{"formula": "Ti3TaGa2C2", "sg": "P3m1", "case": "Cl substituting for C (next to 6 Ti), 1 in 8", "xc": "AM05", "density of states within about 0.4 eV of the Fermi level [states/eV per atom]": 0.395}